Computed values

Formula, Space group, Theory, Theoretical offset of the absorption onset above the band gap [eV], Direct absorption onset at α = 10 μm⁻¹ [eV], Optical absorption coefficient for vertical transitions at a wavelength of 589 nm [per μm], Limiting efficiency of a 0.5-micrometre-thick solar cell based on the direct absorption spectrum [%]
Rb2TeI4Br2, C2/m, r2SCAN+rVV10 shifted to the HSE06 gap, 0.32, 2.46, 0.00, 12.8
NpY2LaO8, No. 10, r2SCAN shifted to the HSE06 gap, 0.61, 2.52, 2.4, 17.4